Calculated properties

An O atom (bonded to 2 Ga and 1 Zn at 1.84 to 2.07 Å) (the lower in coupling of 2 such) in amorphous Ga-Zn oxide (Ga:Zn = 2:1) (defect-free, quenched sample 5) was studied in DFT (r2SCAN) (remark: such values missed their lab check; a learned potential made the glass; the sign means little, as η is near 1), where its quadrupole coupling C_Q of ¹⁷O equals 4.32 MHz and its field-gradient asymmetry η equals 0.91.

Within LAK on r²SCAN geometries, an O atom (bonded to 2 In and 1 Ga; 2.96 Å from the defect) at an O vacancy (charge +2; the missing O was bonded to 1 In and 2 Ga; nearest metals In at 2.4 Å, Ga at 2.5 Å, Ga at 2.6 Å, Ga at 2.8 Å and Ga at 3.2 Å) in a-InGaO (In:Ga = 1:2) (remark: such values missed their lab check; a learned potential made the glass; includes a lasting rearrangement of the glass) is found to have a quadrupole coupling C_Q of ¹⁷O of 5.63 MHz.

Within DFT (r2SCAN), an O atom (bonded to 1 In, 1 Ga and 2 Zn; 3.90 Å from the defect) at interstitial H (charge -1; as a hydroxyl; nearest metals Zn at 2.4 Å, In at 2.7 Å, In at 3.1 Å, Ga at 3.1 Å and Ga at 3.2 Å) in amorphous In-Ga-Zn oxide (In:Ga:Zn = 4:1:1) (remark: such values missed their lab check; a learned potential made the glass; it may ionize in a larger cell; metals trap two of the electrons, and in HSE06 such forms are almost never as stable as charge +1; includes a lasting rearrangement of the glass) is found to have a quadrupole coupling C_Q of ¹⁷O of -3.51 MHz and a field-gradient asymmetry η of 0.69.

An O atom (bonded to 3 In and 1 Ga at 1.86 to 2.54 Å) in amorphous mixed oxide of indium, gallium and zinc in the atomic proportions 3:1:1 (defect-free, melt-quenched sample 8) was studied in DFT (r2SCAN) (remark: such values missed their lab check; a learned potential made the glass), where its quadrupole coupling C_Q of ¹⁷O equals 3.78 MHz and its field-gradient asymmetry η equals 0.88.

Within DFT (r2SCAN), an O atom (bonded to 2 In, 1 Ga and 1 Zn; 3.80 Å from the defect) at an O vacancy with one H 2.9 Å away (charge -1; as H on metal; the missing O was bonded to 2 Ga and 1 Zn; the metals nearest to the vacant site are In at 2.1 Å, In at 2.1 Å, Zn at 2.2 Å, Zn at 3.3 Å and Ga at 3.4 Å) in amorphous In-Ga-Zn oxide (In:Ga:Zn = 2:1:2) (remark: such values missed their lab check; a learned potential made the glass; it may ionize in a larger cell; metals trap two of the electrons, and in HSE06 such forms are almost never as stable as charge +1; includes a lasting rearrangement of the glass) is found to have a quadrupole coupling C_Q of ¹⁷O of -1.17 MHz and a field-gradient asymmetry η of 0.62.

Within HSE06 on r²SCAN geometries, an O atom (bonded to 2 In and 1 Ga; 2.83 Å from the defect) at interstitial H (charge -1; as a hydroxyl; nearest metals Zn at 2.4 Å, Ga at 2.5 Å, Ga at 2.5 Å, Ga at 2.6 Å and Zn at 3.3 Å) in amorphous mixed oxide of indium, gallium and zinc in the atomic proportions 2:1:3 (remark: such values missed their lab check; a learned potential made the glass; metals trap two of the electrons, and in HSE06 such forms are almost never as stable as charge +1; includes a lasting rearrangement of the glass; the sign means little, as η is near 1) is found to have a quadrupole coupling C_Q of ¹⁷O of -5.29 MHz.

Within DFT (r2SCAN), an O atom (bonded to 1 In and 2 Ga at 1.85 to 2.23 Å) in a-InGaO (In:Ga = 1:5) (defect-free, melt-quenched sample 5) (remark: such values missed their lab check; a learned potential made the glass) is found to have a quadrupole coupling C_Q of ¹⁷O of 4.55 MHz and a field-gradient asymmetry η of 0.56.

Within LAK on r²SCAN geometries, an O atom (bonded to 2 In and 1 Ga; 2.54 Å from the defect) at interstitial H (charge +1; as a hydroxyl; nearest metals In at 2.6 Å, Ga at 2.6 Å, Ga at 2.7 Å, In at 2.9 Å and In at 2.9 Å) in a-InGaO (In:Ga = 3:1) (remark: such values missed their lab check; a learned potential made the glass) is found to have a quadrupole coupling C_Q of ¹⁷O of 3.24 MHz.